DFT results

## reaction RuF3(OH)(g) + e⁻ → RuF3(g) + OH⁺(g) + 2e⁻
CCSD(T)//ωB97X-D3(BJ) results
remark: not checked against measurements; a ground state's spin is unsure
Eth (thermochemical, 0 K): 15.72 eV